Calculations on V_Co^{×} (site 2 of 2) in IrRhCo2 in I-4m2, tetragonal (36 atoms per supercell, pure elements as reference) with PET-OMat-S (machine-learned potential) yield a formation energy of 1.5 eV.
With mBEEF, we obtain for Li_i^{×} in RbAgPtF6 in P312, trigonal (27 atoms per supercell, pure elements as reference) (remark: doubtful: it includes the strain energy of another functional's geometry) a formation energy of -2.1 eV.
With rev-vdW-DF2, we obtain for Se_i^{×} in spinel magnesium indium selenide (28 atoms per supercell, pure elements as reference) (remark: doubtful: it includes the strain energy of another functional's geometry) a formation energy of 1.6 eV.
Calculations on V_Fe^{×} in pseudobrookite-type iron dititanate (48 atoms per supercell, pure elements as reference) with r2SCAN+rVV10 yield a formation energy of 0.7 eV.
With DFT-HSE06, we obtain for V_Mg^{×} in Ca2MgAu in P4/mmm, tetragonal (32 atoms per supercell, pure elements as reference) (remark: doubtful: it includes the strain energy of another functional's geometry) a formation energy of 0.6 eV.
With DFT-PBEsol, we obtain for a neutral Al vacancy (site 1 of 3) in In2Al3BAs6 in Cm (36-atom cell, from the pure elements) a formation energy of 3.3 eV.
With DFT-r2SCAN, we obtain for a neutral Au-on-Cu antisite in BaAuCu in P-6m2 (24-atom cell, from the pure elements) a formation energy of -1.1 eV.
With DFT-HSE06, we obtain for a neutral Ta vacancy (next to 1 C and 2 N) in Ta4CN in C2/m (36-atom cell, from the pure elements) (remark: doubtful: it includes the strain energy of another functional's geometry) a formation energy of 3.5 eV.